First-principles data

- RuRh₃Al₄ in Im3̄m: PET-MAD-S 1.6 (machine-learned potential) incompressibility 185 GPa